Calculations on C3H8CuN2O4 (P21/c) with r²SCAN+rVV10 yield a net moment of 0.00 μB/atom. With r²SCAN shifted to the HSE06 gap, we obtain for Cs2AlPu3O12 (R-3m) a refractive index at 589 nm (across c) of 2.41 and a refractive index at 589 nm (along c) of 2.22. With r2SCAN meta-GGA, we obtain for PaCrPtO$_{6}$ (P-31c) a mean Bader charge (Pt) of 1.53 e, a mean Bader charge (Cr) of 1.93 e, a mean Bader charge (Pa) of 2.94 e and a mean Bader charge (O) of -1.07 e. Calculations on PtCaP (P-6m2) with r2SCAN meta-GGA yield an interband ε2 (3 eV) of 4.4 and an interband ε2 (5 eV) of 6.8. With r2SCAN meta-GGA, we obtain for YAm4N5 (I4/m) a volume of 15.4 Å³/atom. With r2SCAN meta-GGA, we obtain for K$_{2}$Np$_{3}$O$_{14}$Se$_{2}$ (P-1) a nearest neighbours (Se–O) of 1.70 Å, a nearest neighbours (Np–O) of 1.78 Å and a nearest neighbours (K–O) of 2.75 Å. Calculations on In$_{3}$ZnAg$_{4}$Sr$_{2}$ (P-4m2) with r2SCAN meta-GGA yield a resistivity times mean free path along worst axis of 21.2 ×10⁻¹⁶ Ω m². With r²SCAN+rVV10, we obtain for La$_{4}$Ba$_{3}$Te$_{8}$ (C2/m) a mean Bader charge (Ba) of 1.33 e, a mean Bader charge (La) of 1.67 e and a mean Bader charge (Te) of -1.33 e. With r2SCAN meta-GGA, we obtain for Zn$_{12}$Au$_{6}$Co (R-3m) an energy of formation of -0.11 eV/atom. Calculations on InZnAgZr (Pmmm) with r2SCAN meta-GGA yield a field gradient Vzz (Zn) of 4.28 ×10²¹ V/m², a field gradient's asymmetry (Zn) of 0.34, a quadrupole coupling size (Zn) of 12.6 MHz, a highest NQR line (Zn) of 3.70 MHz, a field gradient Vzz (In) of 15.4 ×10²¹ V/m² and a field gradient's asymmetry (In) of 0.10. With HSE06 hybrid DFT, we obtain for Zr$_{4}$AcLa$_{3}$O$_{14}$ (R-3m) a calculated band gap of 5.65 eV. With r2SCAN meta-GGA, we obtain for Hf9Mo4S (P63/mmc) a bulk modulus of 140 GPa. Calculations on ZrRb$_{6}$F$_{12}$ (R-3) with r2SCAN meta-GGA yield a quadrupole coupling size (Zr) of 18.3 MHz and a highest NQR line (Zr) of 5.49 MHz. Calculations on Na4PuSb3Te8 (R-3m) with r²SCAN+rVV10 yield a calculated band gap of 0.79 eV. Calculations on PbLa3O6 (R-3) with r²SCAN shifted to the HSE06 gap yield an onset of direct absorption at 1 per μm of 3.10 eV, a calculated onset above band gap of 0.18 eV, an onset of direct absorption at 10 per μm of 4.16 eV, a direct absorption at 589 nm of 0.00 per μm and an efficiency of an ideal solar cell 0.5 μm thick by direct absorption of 1.6 %. With r2SCAN meta-GGA, we obtain for Al$_{2}$GaAg$_{3}$ (P2$_{1}$/m) a permittivity at 633 nm (ε1) of -14 and a permittivity at 633 nm (ε2) of 30. Calculations on BaTe$_{2}$F$_{10}$ (C2/c) with r²SCAN+rVV10 yield an elastic constant (C11) of 57.4 GPa, an elastic constant (C12) of 24.3 GPa, an elastic constant (C13) of 22.4 GPa, an elastic constant (C22) of 67.8 GPa, an elastic constant (C23) of 26.7 GPa and an elastic constant (C33) of 46.4 GPa. Calculations on MnZr$_{2}$Si$_{2}$ (C2/m) with r2SCAN meta-GGA yield an electrons per atom (filled shells, Zr 4d) of 3.2, a band centre from the Fermi level (filled shells, Zr 4d) of -2.20 eV, an electrons per atom (filled shells, Mn 3d) of 5.8, a band centre from the Fermi level (filled shells, Mn 3d) of -2.57 eV, an electrons per atom (filled shells, Si 3p) of 3.1 and a band centre from the Fermi level (filled shells, Si 3p) of -3.48 eV. Calculations on Zn$_{4}$RhCa (Pmma) with r2SCAN meta-GGA yield a mean Bader basin volume (Ca) of 14.2 Å³, a mean Bader basin volume (Rh) of 20.5 Å³ and a mean Bader basin volume (Zn) of 17.9 Å³. Calculations on Ru$_{5}$V$_{4}$Hf (P4/mmm) with r2SCAN meta-GGA yield a volume of 14.1 Å³/atom. Calculations on NH$_{4}$HgCl$_{2}$ (Cm) with r²SCAN+rVV10 yield a nearest neighbours (N–H) of 1.02 Å, a nearest neighbours (H–Cl) of 2.09 Å and a nearest neighbours (Hg–Cl) of 2.59 Å. Calculations on Al$_{2}$PdSc (Cmcm) with r2SCAN meta-GGA yield a mean Bader charge (Sc) of 1.55 e, a mean Bader charge (Pd) of -3.33 e and a mean Bader charge (Al) of 0.89 e. With r²SCAN+U, we obtain for AcMnGeO5 (C2/c) a net moment of 0.00 μB/atom. With r2SCAN meta-GGA, we obtain for Ga$_{2}$Ba$_{3}$Si$_{4}$ (C2/m) a volume of 26.1 Å³/atom.